Calculated properties

LiCa2PuO6 (space group P2_1/c) was studied in r2SCAN, where its electron effective mass equals 8.40 m_e.